Calculated properties

- RuSi (space group Pm3̄m), uniaxial tension along [100] superimposed on a constant hydrostatic tensile stress of 2 GPa, other stress components relaxed, stress and strain relative to the hydrostatic state: r²SCAN lowest phonon frequency at 5% tensile strain (small-supercell wavevectors, translational modes excluded, negative if imaginary) 2.87 THz, lowest phonon frequency at 7.5% tensile strain (small-supercell wavevectors, translational modes excluded, negative if imaginary) 1.53 THz
- amorphous HfO2 with 6.7 OH per nm², C atom (bonded to 3 H and Al; 0.3 Å below the adsorbate-free surface's top heavy atom) of intact adsorbed AlMe2(OiPr), coverage 0.84 per nm²: HSE06 ΔSCF on r²SCAN+rVV10 geometries (remark: not checked against measurements; one small patch, and a learned potential made the glass) core-level C 1s binding-energy shift (relative to C bonded to 3 H and Al in gaseous AlMe2(OiPr), 1.95 Å from its heavy neighbour) -2.35 eV
- wurtzite GaN, iron on the gallium site paired with phosphorus on the nitrogen site, charge +1, spin 2, about C3v symmetry, nucleus: P with 1 Fe at 2.22 Å and 3 Ga at 2.26 Å, part of the defect, 2.22 Å from the atom with the most spin: DD-PBE0 on HSE06 geometries (remark: may be spin-contaminated) Voronoi atomic spin population ρ -0.168 electrons
- diffusion of N along the Cu(111)–Ru(0001) coincidence boundary, domain matching at 13:12 surface unit cells, 16.1° twist, Ru carrying strains of -2.7% and -2.7%: RPBE (remark: the same calculation in r2SCAN missed its lab check; an idealized interface) barrier to interstitial diffusion of N along [1̄01] 1.11 eV, barrier to interstitial diffusion of N along [12̄1] 1.11 eV
- wurtzite AlN with Y on 16.7% of the cation sites, with the dopants filling whole columns along c, stress-free, Al40Y8N48 cell: r²SCAN+rVV10 average length of bonds to Y 2.244 Å
- Si in place of Hf at the 180° domain wall on (010) in polar orthorhombic (Pca21) Hf0.5Zr0.5O2, with the tetragonal pattern kept and the polar layers in register, cations ordered in planes that alternate along c, at -1% biaxial strain across the polar axis, charge 0, defect at (0, 0, 0) of the non-polar parent's cell, one defect per 53 Å² of wall: r²SCAN+rVV10 (remark: not checked against measurements) magnitude of the defect energy difference between the two domains 0.000 eV
- anatase-phase TiO₂(001) with 4.7 monodentate OH per nm², band of the bend of OH bonded to Ti (mixed with the torsion of OH bonded to Ti; the highest in wavenumber of 4 such; 2 modes per cell), cell area 1.3 nm²: rev-vdW-DF2 (remark: such values missed their lab check in r2SCAN+rVV10; the real surface's full reconstruction is left out) harmonic vibrational frequency (intensity-weighted average) 984 cm^-1
- the reaction ZrCp2Cl* → ZrCp2* + Cl* on Al-terminated D023-ZrAl3(110): rev-vdW-DF2 (remark: this method missed its lab check; the barrier may be far too high, as the path may not begin at the reactant's lowest pose) forward activation barrier from the adsorbed reactant 0.81 eV
- RuCpEt(CO)2 adsorbed on bare Cu(111), molecular adsorption, coverage 1.14 nm⁻²: r²SCAN+rVV10 min. d(Ru–Cu), adsorbate Ru to surface Cu 3.01 Å, min. d(C–Cu), adsorbate C to surface Cu 2.00 Å, largest adsorption-induced change in Ru-C bond length 0.129 Å, largest adsorption-induced change in C-O bond length 0.023 Å, largest Δr(C–C) upon adsorption 0.020 Å
- α-cristobalite SiO2(101) with 4.9 NH2 per nm², band of the scissor of NH2 bonded to Si (4 modes per cell) at the reacting site after the step N-H* + HfCl4 → N-HfCl3* + HCl, 1.6 nm² cell: GGA-PBEsol (remark: not checked against measurements; one of several forms of this termination; the product may have lower forms; rough, from few k-points) sum of the two in-plane components of the infrared intensity per cell 14 km/mol
- step MoCl₄* + Si* -> MoCl₃* + SiCl* over Mo/Si-terminated tetragonal-phase MoSi₂(110): rev-vdW-DF2 (remark: this method missed its lab check) activation energy E_a (reference: reactants adsorbed separately) 1.18 eV
- monoclinic ZrO₂, space group P21/c, with Ca on 6.25% and Mo on 6.25% of cation sites, 0 GPa, Zr₂₈Ca₂Mo₂O₆₄ quasirandom supercell, single configuration: GGA-PBEsol (remark: not checked against measurements) mean electronic dielectric constant 5.51
- wurtzite AlN (space group P6₃mc), calcium on the aluminum site paired with the nitrogen vacancy, spin-polarized, total moment 0 μB at charge state +2 and 1 μB at charge state +1: DD-r²SCAN (remark: such values missed their lab check) lattice relaxation energy in charge state +2, starting from the relaxed structure of charge state +1 1.16 eV, Huang–Rhys factor for lattice relaxation after the charge-state change +1 → +2, evaluated in charge state +2 30, accepting-mode phonon energy ħΩ for charge state +2, along the +2/+1 configuration coordinate 34 meV, lattice relaxation energy in charge state +1, starting from the relaxed structure of charge state +2 1.25 eV, Huang–Rhys factor for lattice relaxation after the charge-state change +2 → +1, evaluated in charge state +1 29, accepting-mode phonon energy ħΩ for charge state +1, along the +2/+1 configuration coordinate 38 meV
- MoBr₄(ads) → MoBr₃(ads) + Br(ads) on Mo(110) at a CH₃ precoverage of 7.1 nm⁻², surface cell area 1.12 nm²: harmonic transition-state theory on rev-vdW-DF2 (remark: this method missed its lab check on clean surfaces' barriers; may be too fast, as any rise to the separated fragments isn't counted) base-10 logarithm of the forward reaction rate constant in s⁻¹ at 200 °C 8.9, base-10 logarithm of the forward reaction rate constant in s⁻¹ at 300 °C 9.6, base-10 logarithm of the forward reaction rate constant in s⁻¹ at 400 °C 10.1, log10 of the reactive sticking coefficient at 300 °C, neglecting site blocking by the layer 0.0
- IrO₂ (space group P4₂/mnm), interstitial helium diffusion: PBEsol on rescaled r²SCAN geometries (remark: not checked against measurements) migration barrier for 3D diffusion without ZPE correction 1.54 eV, migration energy E_m for three-dimensional diffusion including r2SCAN ZPE 1.57 eV
- dimerized Ge(100)-(2×1) with one SH at the same end of every dimer in the row and one H at the opposite end, etch step (*Ge)2(*GeH)Ge(SH) + HCl(g) → (*Ge)2(*GeH)GeCl + H2S(g) (HCl replacing SH), Ge site (starting bonds S 2.27, Ge 2.45, Ge 2.46, Ge 2.51 Å) whose 2.27 Å bond is broken, cell area 1.28 nm²: HSE06-D3(BJ)//r²SCAN+rVV10 (remark: r2SCAN+rVV10 missed its lab check on barriers) E_a (from the adsorbed state) 0.88 eV, ΔE‡ measured from the separated reactants 0.48 eV, reverse activation energy relative to the adsorbed products 0.87 eV
- indium zinc oxide (amorphous, 1 In per 1 Zn), O atom (neighbours Zn at 2.04 Å (which has 4 O), Zn at 2.05 Å (4 O), Zn at 2.07 Å (4 O), In at 2.07 Å (4 O); 2.31 Å from the defect) at an O vacancy (charge +2; the missing O was bonded to 2 In and 2 Zn; nearest metals In at 2.1 Å, In at 2.2 Å, Zn at 2.4 Å, Zn at 2.7 Å and Zn at 3.3 Å), broadening of 1 eV, energy axis shifted so the ZnO peak matches experiment: r²SCAN with a full core hole (remark: not checked against measurements; a learned potential made the glass) O K-edge XAS peak cross-section (1st of 2 peaks) 1.01 Mb, O K-edge absorption cross section at the 2nd of 2 peaks 0.40 Mb
- ordered Hf₀.₅Zr₀.₅O₂ (space group Pc), iron on the hafnium site, spin-polarized, total moment 5 μB at charge state +1 and 6 μB at charge state 0: DD-r²SCAN (remark: the same atoms are lower as another defect; the spin is unsure; the host itself traps this carrier about as well) donor level (0/+1) above E_v 0.85 eV, donor level (0/+1) below E_c 5.48 eV
- As dangling bond (backed by one As, one Ga and one In) with added SH near the interface of Al₂O₃ on As-terminated In₀.₅Ga₀.₅As(001), 0.9 Å deep in In₀.₅Ga₀.₅As, interface 1, top As-terminated In₀.₅Ga₀.₅As(001)/Al₂O₃ interface: TASK (remark: one site in one model; shallow levels aren't counted; a lower structure may be missing; the passivant also bonds to other atoms; the passivant doesn't stay bonded at the defect; the defect moves or rebonds away from this site) energetically favoured charge state with E_F at the top of the In₀.₅Ga₀.₅As valence band 0.00 e, equilibrium charge state with E_F at the conduction band edge of In₀.₅Ga₀.₅As -2 e
- one N atom on free-standing monolayer 1H-WS2 with two S vacancies, one in each face and as close as they can be, at the transition state for passing through: r²SCAN+rVV10 (remark: bonds of the sheet break open) out-of-plane distance from the sheet's midplane 0.00 Å, Bader charge on N -1.41 e, magnetic moment of N inside the projector-augmented-wave sphere 0.05 μB, d_min(guest N–sheet W) 1.92 Å, max. atomic displacement (sheet) 0.37 Å, E_def(sheet) 1.58 eV
- surface step AlH(CH₃)₂(ads) → AlH(CH₃)(ads) + CH₃(ads) on Al/Sc-terminated Al₃Sc(111) with a preadsorbed acac coverage of 2.5 nm⁻², 2.03 nm² cell, acac: acetylacetonate: rev-vdW-DF2 length of the breaking Al-C bond in the transition state 2.66 Å, ν_imag of the transition state (magnitude, slab frozen) 97 cm^-1, ZPE correction to E_a,fwd -0.01 eV
- dimerized Si(100) (2×1) with a single F chemisorbed on every dimer atom, one impact of a neutral 50 eV Ar atom, vertical incidence, aimed 0.1 Å from the highest Si, line passing 0.59 Å from an F at z = +1.5 Å and 0.10 Å from an Si at z = 0 (z up from the top), slab 0 K, depth below the host's top atom, negative above: r²SCAN molecular dynamics (remark: one trajectory, not a mean) potential energy gained by the system at time 25.8 fs 4.78 eV, potential energy gained by the system at time 34.4 fs 9.64 eV, potential energy gained by the system at time 73.3 fs 17.24 eV, potential energy gained by the system at time 114.2 fs 32.37 eV, potential energy gained by the system at time 149.9 fs 33.40 eV, potential energy gained by the system at time 203.9 fs 27.66 eV
- indium zinc oxide (amorphous, 1 In per 3 Zn), H atom (neighbours Zn at 1.65 Å (which has 3 O), Zn at 1.78 Å (3 O); nearest O at 2.70 and 2.90 Å) at an O vacancy holding one H (charge +1; as H on metal; the missing O was bonded to 1 In and 3 Zn; nearest metals Zn at 2.0 Å, Zn at 2.1 Å, In at 2.4 Å, Zn at 2.8 Å and Zn at 3.4 Å): r²SCAN (remark: such values missed their lab check, which had only other elements; a learned potential made the glass; the sign means little, as η is near 1) ²H quadrupole coupling constant C_Q -0.040 MHz, EFG asymmetry parameter η 0.99
- Os (space group P63/mmc), interstitial N, most stable site, N next to 4 Os, N taken from NH3 with release of H2: RPBE on rescaled r²SCAN geometries (remark: the same calculation in r2SCAN missed its lab check on heats of solution) energy of solution ΔE_sol (ZPE not included) 4.30 eV, solution energy E_sol with r²SCAN ZPE 3.94 eV